GaAs doped with magnesium (10^19.85 cm⁻³) and tellurium (10^18.8 cm⁻³) and annealed at 475 °C following growth at 1000 °C in 10^−1 bar of hydrogen with anion share 0.65; VASP (PBEsol); log10 p (cm^-3): 19.81; acceptor level EA: 0.0202 eV; log10 of the compensating charge concentration in cm⁻³: 18.63; supersaturation (μ − μ_sat): -0.0770 eV